Computed values

B3LYP-D4/C-PCM gives the first transition state in the aqueous cleavage of the Si-N bond of Si(NHSiH3)3-NH2 (a cluster model of silicon nitride) by water (helped by NH4⁺) (3 further explicit waters, etchant at 1 mol/L, associative path; at this point: Si-O forms and H transfer) (remark: the vibrations don't confirm a saddle) a Si–N(leaving group) distance of 1.872 angstrom, a d(Si–O) of the forming bond of 2.515 angstrom and an angle between the incoming and leaving groups at the reaction center of 174 degrees.
B3LYP-D4/C-PCM predicts that the first transition state in the aqueous cleavage of the Si-N bond of SiF3-NH2 (a cluster model of silicon nitride) by acid hydrolysis with H3O⁺ (3 further explicit waters, etchant at 1 mol/L, associative path; at this point: Si-O forms and H transfer) has a Si–N(leaving group) distance of 1.673 angstrom, a magnitude of the imaginary frequency ν‡ of 124 1/cm, a d(Si–O) of the forming bond of 2.201 angstrom and an angle between the incoming and leaving groups at the reaction center of 83 degrees.
B3LYP-D4/C-PCM gives the first intermediate in the aqueous cleavage of the Si-N bond of SiF3-NHSiH3 (a cluster model of silicon nitride) by HF with H3PO4 (3 further explicit waters, etchant at 1 mol/L, its parts already together, associative path; at this point: adduct) a Si–N(leaving group) distance of 1.740 angstrom.
B3LYP-D4/C-PCM gives the third transition state in the aqueous cleavage of the Si-N bond of Si(NH2)(OH)2-NH2 (a cluster model of silicon nitride) by HF with H3O⁺ (3 further explicit waters, etchant at 1 mol/L, its parts already together, associative path; at this point: Si-F forms and 3 H transfers) a Si–N(leaving group) distance of 1.942 angstrom, a magnitude of the imaginary frequency ν‡ of 188 1/cm, a d(Si–F) of the forming bond of 2.315 angstrom and an angle between the incoming and leaving groups at the reaction center of 81 degrees.
B3LYP-D4/C-PCM predicts that the first intermediate in the aqueous cleavage of the Si-N bond of Si(NH2)3-N(SiH3)2 (a cluster model of silicon nitride) by HF with H3PO4 (3 further explicit waters, etchant at 1 mol/L, its parts already together, associative path; at this point: adduct) has a Si–N(leaving group) distance of 1.745 angstrom, a Si–F bond distance (new bond) of 1.736 angstrom and an angle between the newly bound group and the leaving group at the reaction center of 93 degrees.
B3LYP-D4/C-PCM predicts that the first transition state in the aqueous cleavage of the Si-N bond of SiF3-N(SiH3)2 (a cluster model of silicon nitride) by H3PO4 with H3O⁺ (3 further explicit waters, etchant at 1 mol/L, its parts already together, associative path; at this point: Si-O forms) has a Si–N(leaving group) distance of 1.691 angstrom, a magnitude of the imaginary frequency ν‡ of 96 1/cm, a d(Si–O) of the forming bond of 2.285 angstrom and an angle between the incoming and leaving groups at the reaction center of 84 degrees.
B3LYP-D4/C-PCM gives the third intermediate in the aqueous cleavage of the Si-N bond of Si(NH2)2F-NHSiH3 (a cluster model of silicon nitride) by NH2OH (by its O) (3 further explicit waters, etchant at 1 mol/L, associative path; at this point: adduct) a Si–N(leaving group) distance of 1.732 angstrom, a Si–O bond distance (new bond) of 1.680 angstrom and an angle between the newly bound group and the leaving group at the reaction center of 120 degrees.
B3LYP-D4/C-PCM gives the first intermediate in the aqueous cleavage of the Si-N bond of Si(OH)3-NHSiH3 (a cluster model of silicon nitride) by F⁻ (3 further explicit waters, etchant at 1 mol/L, associative path; at this point: adduct) a Si–N(leaving group) distance of 1.737 angstrom, a Si–F bond distance (new bond) of 1.760 angstrom and an angle between the newly bound group and the leaving group at the reaction center of 90 degrees.
B3LYP-D4/C-PCM gives the third transition state in the aqueous cleavage of the Si-N bond of SiF2-NH in the ring SiF2NH(SiH2NH)2 (a cluster model of silicon nitride) by HF2⁻ (3 further explicit waters, etchant at 1 mol/L, associative path; at this point: Si-N breaks and H transfer) a Si–N(leaving group) distance of 2.594 angstrom and a magnitude of the imaginary frequency ν‡ of 105 1/cm.
B3LYP-D4/C-PCM predicts that the second intermediate in the aqueous cleavage of the Si-N bond of Si(NH2)2(OH)-NHSiH3 (a cluster model of silicon nitride) by HF with H3PO4 (3 further explicit waters, etchant at 1 mol/L, its parts already together, associative path; at this point: adduct) has a Si–N(leaving group) distance of 1.765 angstrom, a Si–F bond distance (new bond) of 1.697 angstrom and an angle between the newly bound group and the leaving group at the reaction center of 95 degrees.
B3LYP-D4/C-PCM predicts that the third intermediate in the aqueous cleavage of the Si-N bond of Si(NH2)2(OH)-NHSiH3 (a cluster model of silicon nitride) by F⁻ with NH4⁺ (3 further explicit waters, etchant at 1 mol/L, its parts already together, associative path; at this point: adduct) has a Si–N(leaving group) distance of 1.745 angstrom, a Si–F bond distance (new bond) of 1.743 angstrom and an angle between the newly bound group and the leaving group at the reaction center of 90 degrees.
B3LYP-D4/C-PCM gives the intermediate in the aqueous cleavage of the Si-N bond of Si(OSi(OH)3)(OH)2-NHSiH3 (a cluster model of nitride with silica on it) by H3PO4 (3 further explicit waters, etchant at 1 mol/L, associative path; at this point: adduct) a Si–N(leaving group) distance of 1.991 angstrom.
B3LYP-D4/C-PCM gives the first intermediate in the aqueous cleavage of the Si-N bond of Si(NH2)3-N(SiH3)2 (a cluster model of silicon nitride) by HF2⁻ with NH4⁺ (3 further explicit waters, etchant at 1 mol/L, its parts already together, associative path; at this point: adduct) a Si–N(leaving group) distance of 1.766 angstrom, a Si–F bond distance (new bond) of 1.728 angstrom and an angle between the newly bound group and the leaving group at the reaction center of 92 degrees.
B3LYP-D4/C-PCM gives the fourth transition state in the aqueous cleavage of the Si-N bond of Si(NH2)3-NHSi(NH2)3 (a cluster model of silicon nitride) by water (helped by H3PO4) (3 further explicit waters, etchant at 1 mol/L, associative path; at this point: Si-N breaks) a Si–N(leaving group) distance of 3.113 angstrom and a magnitude of the imaginary frequency ν‡ of 32 1/cm.
ωB97X-D3(BJ) predicts that the gas-phase reaction Si(CH3)3(N(CH3)2) + Si(O)(OSiH3)2 → Si(CH3)3(OSi(OSiH3)2(N(CH3)2)) (second reactant: a molecular model of a silanone, which is an Si=O; surface modeled: silica) has a product Si-N distance for the bond that was broken of 3.76 angstrom, a Mayer bond order of the broken Si-N bond in the product of 0.00, an interatomic distance R(Si-O) of the newly created bond in the product of 1.66 angstrom, a Mayer bond order of the new Si-O bond in the product of 1.05, an interatomic distance R(Si-N) of the newly created bond in the product of 1.69 angstrom and a Mayer bond order of the new Si-N bond in the product of 1.22.
B3LYP-D4/C-PCM gives the first intermediate in the aqueous cleavage of the Si-N bond of Si(NHSiH3)2(NH2)-NHSiH3 (a cluster model of silicon nitride) by acid hydrolysis with H3O⁺ (3 further explicit waters, etchant at 1 mol/L, associative path; at this point: adduct) a Si–N(leaving group) distance of 1.747 angstrom, a Si–O bond distance (new bond) of 1.916 angstrom and an angle between the newly bound group and the leaving group at the reaction center of 87 degrees.
B3LYP-D4/C-PCM gives the 2nd TS of Si-N scission in SiCN wet etching (etchant HF, water solvent, cluster model Si(OH)3-N(CH3)2) (3 further explicit waters, etchant at 1 mol/L, associative path; at this point: Si-N breaks and H transfer) a Si–N(leaving group) distance of 2.822 angstrom and a magnitude of the imaginary frequency ν‡ of 74 1/cm.
B3LYP-D4/C-PCM predicts that the first transition state in the aqueous cleavage of the Si-N bond of SiF3-NHSiH3 (a cluster model of silicon nitride) by HF2⁻ with NH4⁺ (3 further explicit waters, etchant at 1 mol/L, its parts already together, associative path; at this point: Si-F forms) (remark: the vibrations don't confirm a saddle) has a Si–N(leaving group) distance of 1.662 angstrom, a magnitude of the imaginary frequency ν‡ of 29 1/cm, a d(Si–F) of the forming bond of 3.260 angstrom and an angle between the incoming and leaving groups at the reaction center of 61 degrees.
B3LYP-D4/C-PCM predicts that the third transition state in the aqueous cleavage of the Si-N bond of Si(OH)3-NHSi(OH)3 (a cluster model of silicon nitride) by F⁻ (3 further explicit waters, etchant at 1 mol/L, associative path; at this point: Si-N breaks and H transfer) has a Si–N(leaving group) distance of 2.718 angstrom and a magnitude of the imaginary frequency ν‡ of 103 1/cm.
B3LYP-D4/C-PCM gives the fifth intermediate in the aqueous cleavage of the Si-N bond of Si(NH2)3-N(CH3)SiH3 (a cluster model of SiCN) by water (helped by H3PO4) (3 further explicit waters, etchant at 1 mol/L, associative path; at this point: adduct) a Si–N(leaving group) distance of 1.799 angstrom.
PBE0-D3(BJ) predicts that gaseous SiI3N(C(CH3)(NCH(CH3)2))(CH(CH3)2) has a Si-N bond length of 1.81 angstrom, a minimum Si–I bond length of 2.490 angstrom and a d_max(Si-I) of 2.56 angstrom.
ωB97X-D3(BJ) predicts that the gas-phase ligand exchange Ru(Me-amd)2(CO)2 + Si2H6 → RuH(Me-amd)(CO)2 + CH3NC(CH3)N(CH3)SiH2SiH3 (Me-amd: N,N'-dimethylacetamidinate) has a length of the newly formed Si–N bond in the second product of 1.77 angstrom, a Mayer bond order between the newly bonded Si and N atoms in the second product of 1.12 and a Hirshfeld (stockholder) charge on the reaction-centre Si of the second product of 0.25 e.
B3LYP-D4/C-PCM predicts that the fourth intermediate in the aqueous cleavage of the Si-N bond of Si(NH2)2F-N(SiH3)2 (a cluster model of silicon nitride) by H3PO4 (3 further explicit waters, etchant at 1 mol/L, associative path; at this point: adduct) has a Si–N(leaving group) distance of 1.824 angstrom.
B3LYP-D4/C-PCM gives the fourth transition state in the aqueous cleavage of the Si-N bond of Si(OH)3-NH2 (a cluster model of silicon nitride) by F⁻ (4 further explicit waters, etchant at 1 mol/L, associative path; at this point: Si-N breaks) a Si–N(leaving group) distance of 2.438 angstrom and a magnitude of the imaginary frequency ν‡ of 158 1/cm.